Rh3Sn (space group No. 221) by DFT-PBEsol => D(E) averaged from about 0.2 eV below to about 0.2 eV above EF 1.075 states/eV per atom, ⟨vF⟩ 3.196 10⁵ m/s, G_VRH 70.98 GPa, isotropic Young's modulus in the Voigt–Reuss–Hill (VRH) scheme 193.2 GPa, elastic stiffness coefficient c11 271.3 GPa, elastic stiffness coefficient c12 211.7 GPa
La6RhSn2 (space group No. 157), neutral rhodium self-interstitial (Rh_i), 27-atom supercell by DFT-r2SCAN => D(E) averaged from about 0.4 eV below to about 0.4 eV above EF 0.935 states/eV per atom